DFT results

HfNi2Si2 (I4/mmm), neutral Ni vacancy, Ni-rich | r2SCAN | ΔE_f 1.28 eV
YPdGe (Imm2), neutral vacant Y site, site 4d at 0 0.33 0.01, Y-rich | r2SCAN | ΔE_f 3.86 eV
calcium scandium germanate garnet, neutral vacant Ca site, Ca-rich | r2SCAN | ΔE_f 11.09 eV
ordered In₁.₇₅Ga₀.₂₅O₃ (C2/c), neutral vacant Ga site, Ga-rich | r2SCAN | ΔE_f 9.62 eV
CdZn₂S₃ (Cc), neutral vacant Cd site, Cd-rich | r2SCAN | ΔE_f 4.23 eV
wurtzite-stannite copper zinc germanium sulfide, neutral vacant Zn site, Zn-rich | r2SCAN | ΔE_f 2.03 eV
MnP-type palladium monogermanide (Pnma), neutral vacant Ge site, Ge-rich | r2SCAN | ΔE_f 1.07 eV
WNiP (P-62m), neutral P vacancy, site 2d at 1/3 2/3 0.5, P-rich | r2SCAN | ΔE_f 1.93 eV
yavapaiite-type BaGe(PO₄)₂ (C2/m), neutral vacant O site, site 4i at 0.23 0 0.55, O-rich | r2SCAN | ΔE_f 4.49 eV
W3O8 (Pbam), neutral W vacancy, site 4g at 0.21 0.41 0, W-rich | r2SCAN+U | ΔE_f 3.77 eV
ScNiGa₂ (Cmcm), neutral vacant Ga site, Ga-rich | r2SCAN | ΔE_f 2.53 eV
YCo9Si4 (I4/mcm), neutral Y vacancy, Y-rich | r2SCAN | ΔE_f 5.40 eV
rock-salt tin telluride (Fm-3m), neutral vacant Te site, Te-rich | r2SCAN+rVV10 | ΔE_f 2.08 eV
CaCuO2 (P4/mmm), neutral Cu vacancy, Cu-rich | r2SCAN | ΔE_f 1.71 eV
3R-NbSe2 (R3m), neutral Se vacancy, site 3a at 0 0 0.42, Se-rich | r2SCAN+rVV10 | ΔE_f 2.62 eV
ε-gallium selenide, neutral vacant Se site, site 2g at 0 0 0.35, Se-rich | r2SCAN+rVV10 | ΔE_f 3.19 eV